First-principles data

non-crystalline InGaZnO₄, O atom (bonded to 2 Ga and 1 Zn; 2.61 Å from the defect) at interstitial H (charge -1; as H on metal; nearest metals Zn at 1.7 Å, Zn at 1.7 Å, Ga at 2.8 Å, Zn at 3.4 Å and Ga at 3.5 Å); HSE06 on r2SCAN geometries (remark: such values missed their lab check; a learned potential made the glass; usually not the lowest form at this charge; includes a lasting rearrangement of the glass); quadrupole coupling C_Q of ¹⁷O: 4.43 MHz